First-principles data

compound & space group & system & functional & remark & surface energy σ [J/m2] \\
\hline
Zr4NbGa3 & I4/mcm & (101) surface, 11.7 Å film & r²SCAN+SOC & doubtful: it includes the strain energy of another functional's geometry & 1.90 \\
LaRu2GeP(100) surface & No. 107 & 6.2 Å slab & SG4 & doubtful: it includes the strain energy of another functional's geometry & 2.07 \\